DFT results

When an arsenic–nitrogen defect pair ($\mathrm{As_{C}}$–$\mathrm{N_{C}}$) in diamond (C) (Q = +1, S = 1/2, point group ~Cs) is calculated with hybrid DFT (HSE06), the spin population summed over all As atoms is 0.00 electrons, the spin population summed over all C atoms is 0.83 electrons and the spin population summed over all N atoms is 0.17 electrons. We ran PBEsol on HSE06 geometries on As on Si's site next to vanadium (V, which isn't a vacancy) on Si's site in 4H-SiC (P63mc) (4H polytype, charge 0, spin 1, on the hexagonal site of Si and the quasi-cubic site of Si, about Cs symmetry) and found that its spin population summed over all As atoms is 0.02 electrons, its spin population summed over all C atoms is 0.10 electrons, its spin population summed over all Si atoms is 0.19 electrons and its spin population summed over all V atoms is 1.69 electrons. We ran PBEsol on HSE06 geometries on a gallium–sulfur defect pair ($\mathrm{Ga_{As}}$–$\mathrm{S_{As}}$) in cubic GaAs (spin-1/2 center with charge 0 and roughly C1 symmetry) (remark: sensitive to the k-mesh) and found that its spin population summed over all As atoms is 0.46 electrons, its spin population summed over all Ga atoms is 0.54 electrons and its spin population summed over all S atoms is 0.00 electrons.